Simulation summary

Within r2SCAN with HSE06 band edges, the Mg self-interstitial in VMg2N3 (Cmc2_1) (in the growth that favours it most) (remark: further charges may be stable) is found to have a formation energy with Fermi level in mid gap of 1.17 eV. Within r2SCAN+rVV10 with HSE06 band edges, O on As's site in Ba3Al3As5 (R-3c) (site 18e at 0.63 0 0.25, in the growth that favours it most) is found to have a formation energy with Fermi level in mid gap of 1.12 eV. Within r2SCAN with HSE06 band edges, a F-on-O substitution in Ti7Zr5O24 (Pc) (site 2a at 0.28 0.18 0.07, in the growth that favours it most) (remark: further charges may be stable) is found to have a formation energy with Fermi level in mid gap of -1.25 eV. A La-on-Ca substitution in Ca2SrO3 (P-3m1) (in the growth that favours it most) was studied in r2SCAN with HSE06 band edges, where its formation energy with Fermi level in mid gap equals -1.40 eV.